Relaxed structures from a DFT study of gaseous In(NH2)(NHtBu)2; name: amidobis(tert-butylamido)indium

They can include metastable forms and fragments. An ion may have rearranged or come apart. Learned potentials proposed many of the starting structures.

The neutral form of In(NH2)(NHtBu)2 (8 C, 22 H, 1 In and 3 N atoms, singlet), relaxed in ωB97X-D3(BJ):
34
pbc="F F F"
In 0.829 -0.298 -0.824
N 2.612 -0.515 -1.766
H 2.587 -0.941 -2.683
H 3.375 -0.917 -1.241
C 1.725 1.989 2.111
C 1.667 0.452 2.08
C 3.021 -0.097 1.623
C 1.345 -0.078 3.485
N 0.628 -0.017 1.158
H 2.491 2.356 2.814
H 1.96 2.383 1.108
H 0.752 2.405 2.42
H 2.979 -1.194 1.528
H 3.812 0.157 2.346
H 3.313 0.333 0.651
H 0.355 0.28 3.815
H 1.323 -1.179 3.481
H 2.09 0.259 4.225
H -0.286 0.294 1.453
C -2.86 0.665 -2.751
C -2.165 -0.363 -1.842
C -2.41 0.006 -0.377
C -2.742 -1.763 -2.117
N -0.727 -0.343 -2.099
H -2.668 0.432 -3.811
H -3.952 0.669 -2.598
H -2.471 1.675 -2.55
H -3.487 0.039 -0.152
H -1.951 -0.739 0.294
H -1.984 0.998 -0.152
H -3.83 -1.798 -1.943
H -2.556 -2.056 -3.163
H -2.258 -2.508 -1.465
H -0.515 -0.586 -3.057

The cation of In(NH2)(NHtBu)2 (8 C, 22 H, 1 In and 3 N atoms, charge +1, doublet), relaxed in ωB97X-D3(BJ):
34
pbc="F F F"
In -1.05 0.173 0.507
N -2.612 -0.864 1.126
H -2.889 -0.774 2.094
H -3.434 -0.871 0.537
C 0.821 2.831 2.367
C 1.18 1.361 2.121
C 0.468 0.466 3.138
C 2.698 1.158 2.211
N 0.745 0.93 0.775
H 1.301 3.481 1.619
H 1.154 3.162 3.363
H -0.27 2.984 2.305
H 0.66 -0.6 2.93
H -0.625 0.649 3.136
H 0.807 0.675 4.162
H 3.077 1.471 3.195
H 2.958 0.101 2.052
H 3.214 1.759 1.446
H 1.129 1.501 0.033
C 0.388 -0.633 -3.405
C -0.688 -1.15 -2.425
C -1.854 -1.797 -3.202
C -0.091 -2.116 -1.4
N -1.218 0.003 -1.723
H 1.21 -0.138 -2.866
H 0.803 -1.49 -3.955
H -0.039 0.07 -4.137
H -2.644 -2.139 -2.517
H -1.471 -2.669 -3.751
H -2.289 -1.096 -3.931
H 0.736 -1.642 -0.845
H 0.321 -3.004 -1.899
H -0.861 -2.468 -0.692
H -1.637 0.675 -2.37

The anion of In(NH2)(NHtBu)2 (8 C, 22 H, 1 In and 3 N atoms, charge -1, doublet), relaxed in ωB97X-D3(BJ):
34
pbc="F F F"
In 0.843 -1.267 1.012
N 2.241 0.179 1.731
H 3.199 -0.162 1.708
H 2.033 0.325 2.717
C -2.726 -0.515 0.5
C -1.95 0.03 1.718
C -2.941 0.284 2.871
C -1.282 1.355 1.329
N -0.907 -0.885 2.176
H -3.525 0.178 0.173
H -2.028 -0.67 -0.338
H -3.196 -1.483 0.752
H -2.405 0.695 3.742
H -3.417 -0.663 3.183
H -3.743 0.987 2.58
H -0.684 1.739 2.17
H -2.033 2.115 1.046
H -0.609 1.206 0.472
H -1.338 -1.759 2.463
C 1.578 1.271 -1.498
C 1.456 -0.2 -1.921
C 2.848 -0.865 -1.827
C 0.98 -0.266 -3.384
N 0.461 -0.844 -1.063
H 1.866 1.337 -0.436
H 0.608 1.778 -1.628
H 2.335 1.8 -2.105
H 3.582 -0.389 -2.504
H 2.778 -1.935 -2.085
H 3.232 -0.79 -0.797
H -0.016 0.197 -3.474
H 0.9 -1.316 -3.719
H 1.676 0.255 -4.065
H 0.185 -1.721 -1.497

The neutral form of In(NHtBu)2 (8 C, 20 H, 1 In and 2 N atoms, doublet), relaxed in ωB97X-D3(BJ):
31
pbc="F F F"
In 0.123 0.023 0.705
C -1.488 3.379 0.664
C -0.208 3.043 -0.121
C -0.132 3.926 -1.377
C 1.018 3.304 0.76
N -0.181 1.64 -0.544
H -1.545 2.766 1.579
H -2.381 3.164 0.055
H -1.522 4.442 0.957
H 0.783 3.702 -1.946
H -0.998 3.74 -2.034
H -0.131 4.996 -1.114
H 1.942 3.054 0.214
H 1.069 4.36 1.07
H 0.98 2.69 1.676
H -0.921 1.46 -1.217
C -0.679 -3.237 1.261
C 0.189 -3.046 0.013
C -0.283 -4.008 -1.089
C 1.659 -3.345 0.357
N 0.011 -1.673 -0.468
H -1.732 -3.012 1.033
H -0.613 -4.27 1.638
H -0.349 -2.566 2.074
H -0.186 -5.059 -0.772
H -1.336 -3.811 -1.342
H 0.319 -3.874 -2.003
H 2.302 -3.179 -0.523
H 1.799 -4.387 0.691
H 2.006 -2.675 1.161
H 0.486 -1.546 -1.357

The cation of In(NHtBu)2 (8 C, 20 H, 1 In and 2 N atoms, charge +1, singlet), relaxed in ωB97X-D3(BJ):
31
pbc="F F F"
In -0.068 0.09 0.921
C 2.282 0.286 -0.76
C 2.692 -0.701 0.335
C 3.668 -0.04 1.313
C 3.311 -1.959 -0.287
N 1.447 -1.105 1.034
H 3.138 0.591 -1.378
H 1.884 1.23 -0.328
H 1.535 -0.16 -1.441
H 3.227 0.866 1.761
H 3.93 -0.732 2.128
H 4.601 0.248 0.805
H 2.615 -2.426 -0.999
H 4.244 -1.71 -0.814
H 3.551 -2.697 0.494
H 1.584 -1.68 1.855
C -3.228 1.831 -1.11
C -2.702 0.715 -0.199
C -3.805 0.209 0.735
C -2.142 -0.436 -1.039
N -1.567 1.265 0.582
H -3.576 2.686 -0.511
H -4.078 1.472 -1.71
H -2.439 2.185 -1.79
H -4.179 1.024 1.373
H -4.658 -0.185 0.161
H -3.431 -0.596 1.389
H -1.809 -1.282 -0.398
H -1.307 -0.096 -1.676
H -2.904 -0.864 -1.705
H -1.819 1.973 1.259

The anion of In(NHtBu)2 (8 C, 20 H, 1 In and 2 N atoms, charge -1, singlet), relaxed in ωB97X-D3(BJ):
31
pbc="F F F"
In 0.228 0.046 1.426
C -1.559 3.265 0.377
C -0.127 2.915 -0.094
C 0.116 3.594 -1.458
C 0.876 3.479 0.922
N 0.078 1.481 -0.198
H -1.744 2.808 1.363
H -2.3 2.851 -0.328
H -1.727 4.356 0.455
H 1.137 3.37 -1.808
H -0.591 3.203 -2.211
H -0.011 4.692 -1.408
H 1.904 3.25 0.599
H 0.771 4.574 1.032
H 0.726 3.011 1.908
H -0.485 1.113 -0.961
C -0.498 -3.408 1.372
C 0.121 -2.916 0.055
C -0.537 -3.679 -1.114
C 1.632 -3.246 0.065
N -0.127 -1.491 -0.068
H -1.579 -3.193 1.38
H -0.348 -4.494 1.51
H -0.047 -2.88 2.226
H -0.386 -4.772 -1.039
H -1.619 -3.47 -1.133
H -0.112 -3.342 -2.076
H 2.103 -2.883 -0.864
H 1.831 -4.331 0.153
H 2.117 -2.729 0.909
H 0.158 -1.176 -0.992

The neutral form of In(NH2)(NHtBu) (4 C, 12 H, 1 In and 2 N atoms, doublet), relaxed in ωB97X-D3(BJ):
19
pbc="F F F"
In 2.268 -1.107 0.687
N 1.633 -1.295 2.636
H 2.311 -1.672 3.288
H 0.763 -1.801 2.76
C -0.997 -0.112 0.715
C -0.264 0.211 -0.591
C 0.238 1.665 -0.554
C -1.223 0.029 -1.777
N 0.844 -0.744 -0.755
H -1.337 -1.159 0.712
H -1.875 0.54 0.843
H -0.341 0.04 1.588
H 0.802 1.902 -1.471
H -0.595 2.383 -0.468
H 0.908 1.818 0.308
H -0.709 0.242 -2.729
H -2.086 0.71 -1.699
H -1.594 -1.007 -1.813
H 1.253 -0.643 -1.678

The cation of In(NH2)(NHtBu) (4 C, 12 H, 1 In and 2 N atoms, charge +1, singlet), relaxed in ωB97X-D3(BJ):
19
pbc="F F F"
In 2.148 -0.007 0.317
N 3.737 1.098 0.226
H 4.461 0.83 -0.428
H 4.143 1.413 1.098
C -1.527 -0.173 1.253
C -0.743 -0.302 -0.057
C -0.359 1.08 -0.591
C -1.551 -1.076 -1.106
N 0.527 -1.037 0.173
H -1.764 -1.166 1.665
H -2.478 0.356 1.089
H -0.948 0.384 2.008
H 0.25 1.001 -1.51
H -1.242 1.682 -0.846
H 0.183 1.675 0.178
H -0.992 -1.16 -2.049
H -2.508 -0.57 -1.305
H -1.776 -2.092 -0.747
H 0.439 -1.935 0.632

The anion of In(NH2)(NHtBu) (4 C, 12 H, 1 In and 2 N atoms, charge -1, singlet), relaxed in ωB97X-D3(BJ):
19
pbc="F F F"
In 2.569 -0.648 0.419
N 2.404 -2.532 1.452
H 3.236 -2.889 1.911
H 1.629 -2.654 2.099
C -0.608 -0.069 -1.689
C -0.445 0.447 -0.24
C 0.175 1.852 -0.287
C -1.845 0.548 0.402
N 0.416 -0.411 0.55
H -1.268 0.576 -2.301
H 0.38 -0.124 -2.174
H -1.033 -1.088 -1.681
H -0.447 2.551 -0.876
H 0.286 2.246 0.736
H 1.18 1.81 -0.736
H -1.755 0.929 1.432
H -2.313 -0.451 0.451
H -2.52 1.213 -0.168
H -0.04 -1.307 0.702
